First-principles data

1. reaction Mo(OAc)$_{3}$(g) + e⁻ → Mo(OAc)$_{2}$⁺(g) + OAc(g) + 2e⁻: r²SCAN-D4//ωB97X-D3(BJ) (remark: not checked against measurements) thermodynamic threshold energy at 0 K 11.10 eV
2. amorphous InGaZnO4, O atom (neighbours Ga at 1.85 Å (which has 4 O), Zn at 1.89 Å (3 O), Zn at 1.98 Å (4 O); 3.93 Å from the defect) at an O vacancy (charge +2; the missing O was bonded to 2 Ga and 1 Zn; nearest metals Zn at 1.8 Å, Ga at 2.2 Å, Ga at 2.3 Å, Zn at 2.9 Å and Zn at 3.4 Å): r²SCAN ΔSCF (remark: not checked against measurements; a learned potential made the glass; without the cell's charged background, about 0.2 eV higher per unit of positive charge) oxygen 1s core-level binding energy minus its mean value in the film without defects 0.41 eV
3. interstitial F in amorphous Ga-Zn oxide (Ga:Zn = 1:1), at a site where it rests at charge -1 as a fluoride ion, with F bonded to Ga at 1.87 Å, Zn at 2.15 Å, Fermi level at the conduction band minimum, against ½F2: HISS (remark: a learned potential made the glass; not checked against measurements; one site in one model) E$_{form}$, charge state -1 -4.64 eV
4. SiCH₃ on C-precovered Mo(110) (12.5 C/nm²), supercell area of 1.12 nm²: rev-vdW-DF2 (remark: the surface itself rearranges; the layer rearranges into a lower form than its reference; the layer has a lower arrangement that the search missed; may include a further rebuilding of the surface) adsorbate net charge from Bader charge analysis -0.43 e, Δφ on adsorption -0.21 eV, maximum harmonic vibrational wavenumber of the adsorbate 3037 1/cm
5. gas-phase dissociation Ti(OMe)2 → Ti(OMe) + OCH3: ωB97M-V//ωB97X-D3(BJ) (remark: not checked against measurements; unsure, as CCSD(T) disagrees; a ground state's spin is unsure) bond dissociation energy at 0 K 4.88 eV
6. rearranged OH-bearing amorphous SiO$_{2}$ surface at an adsorbed HF coverage of 2.8 nm⁻², 1.45 nm² cell: RPBE//r²SCAN+rVV10 (remark: a rebuilt layer, which a real surface needn't reach; one patch of a glass that a learned potential made) change in vacuum level on surface modification, aligned to the potential in the slab interior 0.68 eV
7. an isolated pair of neutral Te and Pb atoms, lowest electronic state found, spin-unrestricted: scalar-relativistic LDA (remark: unlike r2SCAN's) number of excess majority-spin electrons at a distance of 0.6 Å 0.00, number of excess majority-spin electrons at a distance of 0.7 Å 0.00, number of excess majority-spin electrons at a distance of 0.8 Å 2
8. zinc-blende GeSi in F-43m, Be on Ge's site, ordered model, charge -2, no free-carrier scattering, 1e20 defects/cm³: r²SCAN + T-matrix and Boltzmann transport (remark: this method missed its lab check on dopants that give free carriers; the real, disordered material conducts heat much less well) lattice thermal conductivity at room temperature with defect scattering from the mass difference only 83.0 W/m·K, phonon thermal conductivity at room temperature with defect-induced force-constant changes but no mass difference 103 W/m·K
9. amorphous Si$_{3}$N$_{4}$ surface terminated with 4.3 NH$_{2}$ and 4.3 NH per nm², etch step (*N)3Si(NH2) + H2O(g) → (*N)3Si(OH) + NH3(g) (H2O replacing NH2), at the Si that starts bonded to N at 1.73, N at 1.73, N at 1.79 and N at 1.79 Å, whose 1.73 Å bond breaks, 1.16 nm² cell: RPBE//r²SCAN+rVV10 (remark: not checked against measurements; one patch of a glass that a learned potential made; one site of one small amorphous model; the surface is metastable, as it has a lower form) reactant adsorption energy (negative if bound) -0.29 eV
10. reaction intermediate of RhCl(CO)$_{2}$ + Al(C$_{2}$H$_{5}$)$_{3}$ → Rh(C$_{2}$H$_{5}$)(CO)$_{2}$ + Al(C$_{2}$H$_{5}$)$_{2}$Cl (ligand exchange, gas phase), singlet, with both the old and the new bonds: ωB97X-D3(BJ) d(Al–Cl) for the bond formed by the reaction 2.29 angstrom, Mayer bond order of the new Al–Cl bond made by the reaction 0.62
11. AlN in P6$_{3}$mc, Mg_Al at the (0001) I1 stacking fault, charge -1: r²SCAN (VASP) magnesium Bader net charge at the nearest site to the fault plane 1.6 e, distance from Mg on the site closest to the fault plane to its nearest N neighbor 2.021 angstrom, off-site shift Δr(Mg) at the site closest to the fault 0.01 angstrom, Bader charge on Mg in the bulk-like region far from the fault 1.6 e, minimum Mg–N distance far from the fault plane 2.019 angstrom, distance of the Mg atom from its ideal site in the bulk-like region far from the fault 0.00 angstrom
12. NiSi$_{2}$ in Fm-3m, P randomly substituted for Si, 2.9 per 100 lattice sites, or 4% of the Si sites, atoms at rest, averaged over directions: PBEsol + Kubo-Greenwood (remark: not checked against measurements; the extrapolation to zero broadening is over 20% unsure) residual (zero-temperature) resistivity 16.0 uOhm cm, residual electrical resistivity normalized by defect concentration 5.5 μΩ cm per % of sites
13. bare Ru(0001), tetraisopropoxohafnium adsorbed on a full inhibitor layer of aniline (bound by aniline → C6H6N* + ½ H2; 1.9 per nm²), less one molecule per cell,, 1.57 nm² cell: transition-state theory on optB88-vdW//r²SCAN+rVV10 (remark: not checked against measurements; with estimated vibrations) activation energy for molecular desorption from the Arrhenius equation at 250 °C 2.50 eV, log10 of the rate coefficient for molecular desorption in s⁻¹ at 150 °C -8.3, log10 of the rate coefficient for molecular desorption in s⁻¹ at 250 °C -2.6, log10 of the rate coefficient for molecular desorption in s⁻¹ at 350 °C 1.3
14. bare Cu(111) slab, reaction Mo(NtBu)2(NMe2)2 → Mo(NtBu)(NMe2)2* + NtBu* (Mo(NtBu)2(NMe2)2 = bis(tert-butylimido)bis(dimethylamido)molybdenum), 1.48 nm² cell: RPBE//r²SCAN+rVV10 (remark: not checked against measurements) reaction energy to the adsorbed products, relative to the separated reactants 1.79 eV
15. GaN(0001), with three F for every four top Ga atoms, etch step *GaF2 + *N + HF(g) + HF(g) → *GaF2-F + *N-H + HF(g) (HF splitting its H-F bond over GaF2 and N, with a second HF as the proton's relay), 1.05 nm² cell: rev-vdW-DF2//r²SCAN+rVV10 (remark: not checked against measurements; a barrierless path may exist; a higher saddle may lie on the way; other bonds change too; the polar slab has an unscreened field; the product isn't quite the equation's; the saddle covers only a later part of the step; the saddle covers only part of the step) reverse barrier from the adsorbed products 0.74 eV
16. InPd$_{2}$Y in Fm-3m, r2SCAN structure: r²SCAN+SOC (remark: the lattice has imaginary phonons at 295 K in one or more functionals) ballistic-limit conductance per cross-sectional area, current crossing the (001) plane 0.667 ×10¹⁵ S/m², ballistic-limit conductance per cross-sectional area, current crossing the (110) plane 0.712 ×10¹⁵ S/m², ballistic-limit conductance per cross-sectional area, current crossing the (111) plane 0.751 ×10¹⁵ S/m²